We ran TASK on r2SCAN+rVV10 geometries on a shorted capacitor of polar (Pca21) Hf0.5Zr0.5O2 (001) between Ti-ended TiN(111) electrodes (8 cation planes thick, ordered alloy, rock-salt TiN strained to fit the film, abrupt single-domain model, polarization counted from cubic fluorite, with Y in place of all the outermost cations and 1/2 O removed for each outermost cation at its top interface, polarized toward the top interface) (remark: not checked against measurements; the reference film became distorted at an interface) and found that its Φn(top interface) − Φn(stoichiometric top interface) is 0.08 eV.